Computed values

Compound  Symmetry  System  Theory  Remark  Result
m-phase HfO2(010) film between TiN(001) contacts  -  Ti atom (bonded to 5 N at 2.06 to 2.12 Å; 2.2 Å from the defect's centre; 2.1 Å into the electrode from the electrode's outer plane) at an N vacancy (4.2 Å into the electrode from the electrode's outer plane) in a stack  r2SCAN ΔSCF  atoms' shifts narrowly missed their lab check; one small model of the interface; the stack has a lower, rebuilt form  Ti 2p chemical shift relative to the same atom in the absence of the defect -0.19 eV
m-HfO2(001) between two Ti3AlC(001) contacts  -  Ti atom (bonded to 1 C at 2.13 Å, 4 Al at 2.68 to 3.00 Å and 1 Hf at 3.19 Å; 2.9 Å from the defect's centre; in the electrode's outer plane) at F on O's site (2.7 Å into the monoclinic HfO2(001) from the electrode's outer plane) in a stack  PBEsol ΔSCF on r2SCAN geometries  atoms' shifts narrowly missed their lab check; one small model of the interface; atoms move off their sites; the stack's own moments are left out  Ti 2p chemical shift relative to the same atom in the absence of the defect -0.27 eV; Ti 2p core-level shift in the initial-state approximation, with respect to the same atom in the absence of the defect -0.23 eV; final-state component of the Ti 2p CLS vs. the same atom in the defect-free cell -0.04 eV
c-indium oxide  -  N_O–Ti_In, charge 0, on the In site with 6 O at 2.13 to 2.23 Å, atom: Ti with 1 N at 1.86 Å and 5 O at 2.00 to 2.32 Å, part of the defect  PBEsol ΔSCF on r2SCAN geometries  such values missed their lab check, which had only other elements  Ti 2p BE shift referenced to the titanium-on-indium defect with charge +1 -1.06 eV
MgO  Fm-3m  Na on Mg's site next to Ti on Mg's site, charge +1, atom: Ti with 6 O at 1.93 to 2.04 Å, part of the defect  PBEsol ΔSCF on r2SCAN geometries  such values missed their lab check, which had only other elements  Ti 2p BE shift referenced to the titanium-on-magnesium defect with charge +2 -0.47 eV
HZO (HfZrO4)  No. 7  Sr_Hf–Ti_Hf, polar orthorhombic phase, Hf and Zr in alternate (001) planes, charge -2, atom: Ti with 7 O at 1.79 to 2.57 Å, part of the defect  PBEsol ΔSCF on r2SCAN geometries  such values missed their lab check, which had only other elements  Ti 2p BE shift referenced to the titanium-on-hafnium defect with charge 0 -0.51 eV
amorphous Ta2O5 between TiN(001) electrodes with 5.2 more O per nm²  -  Ti atom (bonded to 6 N at 1.77 to 2.42 Å; bonded to the added N; 0.3 Å outside the electrode's outer plane) at N on O's site (2.0 Å into the amorphous Ta2O5 from the electrode's outer plane) in a stack  r2SCAN ΔSCF  atoms' shifts narrowly missed their lab check; one small model of the interface  Ti 2p chemical shift relative to the same atom in the absence of the defect -0.56 eV
monoclinic HfO2  P21/c  Sc on Hf's site next to Ti on Hf's site, charge -1, atom: Ti with 7 O at 1.83 to 2.34 Å, part of the defect  HSE06 ΔSCF on r2SCAN geometries  such values missed their lab check, which had only other elements  Ti 2p BE shift referenced to the titanium-on-hafnium defect with charge 0 -0.32 eV
orthorhombic-phase Hf0.5Zr0.5O2 with TiN(111) top and bottom electrodes  -  Ti atom (bonded to 3 N at 2.07 to 2.11 Å and 1 O at 2.15 Å; 4.1 Å from the defect's centre; in the electrode's outer plane that the polarization points away from) at F on O's site (1.4 Å outside the electrode's outer plane that the polarization points away from) in a stack  PBEsol ΔSCF on r2SCAN geometries  atoms' shifts narrowly missed their lab check; one small model of the interface; atoms move off their sites; the stack's own moments are left out  Ti 2p chemical shift relative to the same atom in the absence of the defect -0.20 eV; Ti 2p core-level shift in the initial-state approximation, with respect to the same atom in the absence of the defect -0.24 eV; final-state component of the Ti 2p CLS vs. the same atom in the defect-free cell 0.04 eV
anatase TiO2  I41/amd  Zn on Ti's site, charge 0, atom: Ti with 6 O at 1.78 to 2.04 Å, 3.2 Å from the defect  HSE06 ΔSCF on r2SCAN geometries  such values missed their lab check, which had only other elements; metastable, as the same atoms form a lower defect  Ti 2p binding energy shift with respect to the pristine bulk -0.36 eV
hafnon (hafnium silicate)  -  N_O–Ti_Hf, charge -1, atom: Ti with 1 N at 1.83 Å and 7 O at 2.08 to 2.49 Å, part of the defect  HSE06 ΔSCF on r2SCAN geometries  such values missed their lab check, which had only other elements  Ti 2p BE shift referenced to the titanium-on-hafnium defect with charge 0 -1.65 eV